First-principles data

compound  space group  functional  calculated minimum direct band gap with spin-orbit coupling [eV]
CsPbI2Cl  P4/mmm  r²SCAN+rVV10  0.51
Sr3Sb2Te2S4  R-3m  r²SCAN+rVV10  0.82
BaHf(BO3)2  R-3c  r2SCAN meta-GGA  5.38
Tl2U3O8(IO3)4  P-1  r2SCAN meta-GGA  1.79
Cs4K2BiP  P-6m2  r²SCAN+rVV10  0.23
AgTeO3  P21/c  r2SCAN meta-GGA  2.09